Calculated properties

## MnTa₄ in I4/m
MACE-MPA-0 (machine-learned potential) results
lowest zone-centre optic mode frequency (negative when imaginary): 102.1 1/cm

## C₃Cr₄N₃V₂ in P3m1
GGA-PBEsol results
lowest zone-centre optic mode frequency (negative when imaginary): 131.1 1/cm

## CrHgO2 in R-3m
PET-OMat-S (machine-learned potential) results
lowest zone-centre optic mode frequency (negative when imaginary): 31.29 1/cm

## AuSbTe₂ in Cmmm
GGA-PBEsol results
lowest zone-centre optic mode frequency (negative when imaginary): 58.65 1/cm

## Li3BiSe4 in Cmmm
PET-OMAD-S (machine-learned potential) results
lowest zone-centre optic mode frequency (negative when imaginary): 50.37 1/cm

## CoHfNiSi₂ in Cccm
MACE-MPA-0 (machine-learned potential) results
lowest zone-centre optic mode frequency (negative when imaginary): 71.55 1/cm

## Au₂MgS₄Si in I4̄2m
PET-OMat-S (machine-learned potential) results
lowest zone-centre optic mode frequency (negative when imaginary): -41.75 1/cm

## Ac₂F₂SeTe in P3̄m1
SevenNet-l3i5 (machine-learned potential) results
lowest zone-centre optic mode frequency (negative when imaginary): 49.22 1/cm

## Y5Lu3Sb8 in R-3m
MACE-MPA-0 (machine-learned potential) results
lowest zone-centre optic mode frequency (negative when imaginary): 52.11 1/cm

## AlCuPtRu in F4̄3m
MACE-MPA-0 (machine-learned potential) results
lowest zone-centre optic mode frequency (negative when imaginary): 123.9 1/cm

## Ge₂MnVZr₂ in P4̄m2
MACE-MPA-0 (machine-learned potential) results
lowest zone-centre optic mode frequency (negative when imaginary): 93.27 1/cm

## ordered Cd₀.₂₅Mg₀.₇₅O in R3̄m
SevenNet-l3i5 (machine-learned potential) results
lowest zone-centre optic mode frequency (negative when imaginary): 101.8 1/cm

## Pd₂PtTl in P4/mmm
GGA-PBEsol results
lowest zone-centre optic mode frequency (negative when imaginary): 90.66 1/cm

## ordered AlAs₀.₂₅Sb₀.₇₅ in R3m
GGA-PBEsol results
lowest zone-centre optic mode frequency (negative when imaginary): 41.56 1/cm

## Pd3Fe in P63/mmc
PET-OMat-S (machine-learned potential) results
lowest zone-centre optic mode frequency (negative when imaginary): 31.17 1/cm

## Al₂CoNi in Fm3̄m
GAM results
lowest zone-centre optic mode frequency (negative when imaginary): 212.9 1/cm

## carbon disulphide in P4₂/mnm, external pressure of 3 GPa
HSE06+D3 results
lowest zone-centre optic mode frequency (negative when imaginary): 73.53 1/cm

## Cs₄N₈Nb₃Ta in P4̄
SevenNet-l3i5 (machine-learned potential) results
lowest zone-centre optic mode frequency (negative when imaginary): -29.75 1/cm

## C₆H₉FO₄ in P2₁2₁2₁
r²SCAN+D3(BJ) results
lowest zone-centre optic mode frequency (negative when imaginary): 43.20 1/cm

## C₃₀H₃₂N₂O₂ in P1̄, external pressure of 4 GPa
r²SCAN+D3(BJ) results
lowest zone-centre optic mode frequency (negative when imaginary): 70.84 1/cm

## TaNbN2 in Imm2, -2% biaxial strain in the (001) plane
GGA-PBEsol results
lowest zone-centre optic mode frequency (negative when imaginary): 200.8 1/cm

## C₄PV₄W in R3̄m
HSE results
lowest zone-centre optic mode frequency (negative when imaginary): 75.58 1/cm

## NTi₃ in P6₃22
MACE-MPA-0 (machine-learned potential) results
lowest zone-centre optic mode frequency (negative when imaginary): 121.4 1/cm

## MgSi₄Sr in P6/mmm
GGA-PBEsol results
lowest zone-centre optic mode frequency (negative when imaginary): 102.8 1/cm

## AlAs₃In₂ in P3̄m1
GGA-PBEsol results
lowest zone-centre optic mode frequency (negative when imaginary): 58.21 1/cm

## BaNi₂Si in R3m
MACE-MPA-0 (machine-learned potential) results
lowest zone-centre optic mode frequency (negative when imaginary): 53.52 1/cm

## Ca₄ClPS₂ in I4/mmm
PET-OMAD-S (machine-learned potential) results
lowest zone-centre optic mode frequency (negative when imaginary): 111.4 1/cm

## CHf₂Mg₂ in R3̄m
HSE results
lowest zone-centre optic mode frequency (negative when imaginary): 37.43 1/cm

## Ba2IrCuZn4 in Amm2
PET-MAD-S 1.6 (machine-learned potential) results
lowest zone-centre optic mode frequency (negative when imaginary): 50.10 1/cm

## La2ScTe in R-3m
HSE results
lowest zone-centre optic mode frequency (negative when imaginary): 79.41 1/cm

## MgP₂Tl₂ in P6₃/mmc
GGA-PBEsol results
lowest zone-centre optic mode frequency (negative when imaginary): 17.15 1/cm

## CrRh₆Ru in P4/mmm
GGA-PBEsol results
lowest zone-centre optic mode frequency (negative when imaginary): 140.1 1/cm